{"compound": "Ba3Y", "space_group": "P-6m2, no. 187", "method": "hybrid DFT (HSE06)", "remark": "without LO-TO splitting", "highest Γ-point phonon frequency [1/cm]": 101}
{"compound": "AuAg2", "space_group": "C2/m, no. 12", "method": "DFT-PBEsol", "remark": "without LO-TO splitting", "highest Γ-point phonon frequency [1/cm]": 169}